First-principles data

F-site Cl (ClF) (next to 1 As) in CuAsF5 (space group No. 15) (on 1 of 20 sublattice sites) was studied in HSE06+D3(BJ) (remark: not the ground state; doubtful), where its calculated width of the largest electronic gap close to E_F equals 4.048 eV.
Within r²SCAN+SOC, the (100) face of VTaC2 (space group No. 12) (film thickness 19.4 Å) is found to have a WF of 3.92 eV.